1. Fe3Ni (P4/mmm): r²SCAN formation energy -0.04 eV per atom
2. ScAlSi (Cmcm): a learned potential, on a structure that the potential relaxed and DFT didn't V_MLIP (MLIP-relaxed geometry, not DFT-relaxed) 17.29 Å^3/atom, E_f (MLIP energy and geometry, not DFT-relaxed) -0.467 eV per atom, MLP-predicted formation energy with respect to competing phases for a structure relaxed by the MLP only, without DFT 123 meV atom⁻¹